Calculated properties

Pd15Tl4Pb in P4/mmm / r²SCAN / net spin moment: 0.00 μB per atom
V5Mo3CrSn in Cm / GGA-PBE / net spin moment: 0.00 μB per atom
KBiO2 in P2/c / r²SCAN / net spin moment: 0.00 μB per atom
Cr4BeGaSi2 in I4/mcm / r²SCAN / net spin moment: 0.00 μB per atom
Cs2PtF6 in P-3m1 / r²SCAN+rVV10 / net spin moment: 0.00 μB per atom
CuAlP2Se6 in P1 / r²SCAN+rVV10 / net spin moment: 0.00 μB per atom
Ti5Ni3 in I4/mcm / r²SCAN / net spin moment: 0.00 μB per atom
Pt3Cd in I4/mmm / r²SCAN / net spin moment: 0.00 μB per atom